* Cs$_{2}$S$_{3}$ (Cmc2$_{1}$, No. 36): PBE (remark: doubtful: it includes the strain energy of another functional's geometry) formation energy -0.81 eV/atom